First-principles data

Within r2SCAN+rVV10, the reaction Al-N + H2 → Al-H + H-N of one molecule with one Al-N bond in amorphous AlN (at one 1.9 Å bond picked as typical, with the attacked Al bonded to 4 N, and the leaving N to 4 Al at angles of 112°, 116° and 121° to the bond, before the molecule comes) (remark: a learned potential made the glass) is found to have a net charge on the attacked Al by Bader partitioning of 2.41 e and a leaving N Bader charge of -2.40 e.

Within r2SCAN+rVV10, the reaction Al-O + HBr → Al-Br + H-O of one molecule with one Al-O bond in Al2O3 glass (at one 1.88 Å bond picked for a low transition state, with the attacked Al bonded to 5 O, and the leaving O to 3 Al at angles of 94° and 131° to the bond, in the product) (remark: a learned potential made the glass; other bonds change too; the molecule falls apart with no barrier; the attacked bond doesn't fully break) is found to have a net charge on the attacked Al by Bader partitioning of 2.50 e, a leaving O Bader charge of -1.53 e, a Bader charge on the Br atom of the molecule of -0.79 e and an atoms-in-molecules (AIM) net charge of the transferred hydrogen of 0.64 e.

Within r2SCAN+rVV10, the reaction Al-O + HF → Al-F + H-O of one molecule with one Al-O bond in HfAl2O5 glass (at one 1.85 Å bond picked for a low transition state, with the attacked Al bonded to 5 O, and the leaving O to 3 Al at angles of 95° and 125° to the bond, before the molecule comes) (remark: a learned potential made the glass) is found to have a net charge on the attacked Al by Bader partitioning of 2.50 e and a leaving O Bader charge of -1.65 e.

The reaction Al-O + H2O → Al-OH + H-O of one molecule with one Al-O bond in Al2SiO5 glass (at one 1.8 Å bond picked as typical, with the attacked Al bonded to 4 O, and the leaving O to 3 Al at angles of 123° and 127° to the bond, before the molecule comes) was studied in r2SCAN+rVV10 (remark: a learned potential made the glass), where its net charge on the attacked Al by Bader partitioning equals 2.50 e and its leaving O Bader charge equals -1.66 e.

The reaction Al-O + H2O → Al-OH + H-O of one molecule with one Al-O bond in amorphous Zr2Al2O7 (at one 1.81 Å bond picked as typical, with the attacked Al bonded to 5 O, and the leaving O to 1 Al and 2 Zr at angles of 112° and 133° to the bond, in the product) was studied in r2SCAN+rVV10 (remark: a learned potential made the glass; other bonds change too; the attacked bond doesn't fully break), where its net charge on the attacked Al by Bader partitioning equals 2.51 e, its leaving O Bader charge equals -1.42 e, its Bader charge on the O atom of the molecule equals -1.53 e and its atoms-in-molecules (AIM) net charge of the transferred hydrogen equals 0.65 e.

The reaction Al-O + H2O → Al-OH + H-O of one molecule with one Al-O bond in amorphous MgAl2O4 (at one 1.84 Å bond picked for a low transition state, with the attacked Al bonded to 5 O, and the leaving O to 2 Al and 1 Mg at angles of 94° and 141° to the bond, before the molecule comes) was studied in r2SCAN+rVV10 (remark: a learned potential made the glass), where its net charge on the attacked Al by Bader partitioning equals 2.49 e and its leaving O Bader charge equals -1.64 e.